DFT results

crystal	space group	system	theory	remark	result
In3Ga3Se4Te2	Cm, no. 8	-	r²SCAN+D4	doubtful: it includes the strain energy of another functional's geometry	ΔE_f -0.56 eV atom⁻¹
Ca2MnBr6 (calcium manganese bromide)	P-31m, no. 162	neutral argon in an interstitial position, 27-atom supercell	rVV10	-	cell spin magnetic moment 15 μ_B; maximum site-projected spin moment 4.463 μ_B
K2NaTa3O9 (potassium sodium tantalum oxide)	P-3m1, no. 164	neutral vacancy on the tantalum sublattice (site 1 of 2), 45-atom supercell	DFT (PBEsol)	-	cell spin magnetic moment 1 μ_B; maximum site-projected spin moment 0.141 μ_B
Ir3CoSi2	Pmc21	neutral Co-on-Ir antisite (next to 8 Ir and 5 Si), 24-atom cell	DFT (PBEsol)	-	density of states within about 0.4 eV of the Fermi energy 0.708 states/eV per atom; DOS spin polarization near E_F -5.52 %; cell spin magnetic moment 2.335 μ_B; maximum site-projected spin moment 0.524 μ_B